Calculated properties

Task: estimate the r2SCAN meta-GGA result for Hf incorporated on the Mo sublattice (Hf(Mo)) in IrMo3 (Pm-3n) (sublattice concentration 1/24).
Answer: lattice constant a 4.982 Å, average distance from the impurity site to the 14 nearest atoms 2.924 Å and relative change in mean atomic volume 0.935 %